At the r²SCAN+rVV10 level, Ca₂PdSi in R3m shows an elastic modulus c11 of 81.6 GPa, an elastic modulus c12 of 28.0 GPa, an elastic modulus c13 of 13.2 GPa, an elastic modulus c33 of 33.1 GPa, an elastic modulus c44 of 6.0 GPa and an elastic modulus c14 of 2.5 GPa.

At the r²SCAN+rVV10 level, C₂₀H₁₈F₄N₂NiO₆ in P1̄ shows an elastic modulus c45 of -7.5 GPa, an elastic modulus c46 of -7.8 GPa and an elastic modulus c56 of 5.9 GPa.

At the DFT (r2SCAN) level, Sr₂GaGe₃ in Cm shows an elastic modulus c44 of 57.0 GPa, an elastic modulus c55 of 41.2 GPa, an elastic modulus c66 of 24.7 GPa, an elastic modulus c15 of -19.8 GPa, an elastic modulus c25 of 4.4 GPa and an elastic modulus c35 of -7.3 GPa.

At the r²SCAN+U level, AgCoF₃ in C2/m shows an elastic modulus c46 of 4.0 GPa.

At the DFT (r2SCAN) level, Ni₇Pt₃ in Pmm2 shows an elastic modulus c44 of 134 GPa, an elastic modulus c55 of 77.3 GPa and an elastic modulus c66 of 138 GPa.

According to DFT (r2SCAN), YNb2O6 in C2/m has an elastic modulus c46 of 8.7 GPa.

At the DFT (r2SCAN) level, La8Cu2Zn in C2/m shows an elastic modulus c11 of 61.9 GPa, an elastic modulus c12 of 17.2 GPa, an elastic modulus c13 of 26.4 GPa, an elastic modulus c22 of 53.4 GPa, an elastic modulus c23 of 27.6 GPa and an elastic modulus c33 of 48.8 GPa.

According to DFT (r2SCAN), ordered In₀.₁₂₅Ga₀.₈₇₅N in Cm has an elastic modulus c44 of 102 GPa, an elastic modulus c55 of 88.8 GPa, an elastic modulus c66 of 88.5 GPa, an elastic modulus c15 of 0.4 GPa, an elastic modulus c25 of 0.8 GPa and an elastic modulus c35 of 0.9 GPa.

At the DFT (r2SCAN) level, Y₂AgBiO₆ in R3 shows an elastic modulus c11 of 191 GPa, an elastic modulus c12 of 112 GPa, an elastic modulus c13 of 61.3 GPa, an elastic modulus c33 of 110 GPa, an elastic modulus c44 of 37.7 GPa and an elastic modulus c14 of -1.2 GPa.

According to r²SCAN+U, Ca₃MnO₄ in Pmmm has an elastic modulus c44 of 78.3 GPa, an elastic modulus c55 of 66.9 GPa and an elastic modulus c66 of 79.2 GPa.

According to DFT (r2SCAN), Ti3CTe in Cmcm has an elastic modulus c44 of 53.6 GPa, an elastic modulus c55 of 89.1 GPa and an elastic modulus c66 of 103 GPa.

According to DFT (r2SCAN), Cu2Cr3AsS8 in R-3m has an elastic modulus c11 of 146 GPa, an elastic modulus c12 of 61.8 GPa, an elastic modulus c13 of 64.9 GPa, an elastic modulus c33 of 172 GPa, an elastic modulus c44 of 43.1 GPa and an elastic modulus c14 of 4.6 GPa.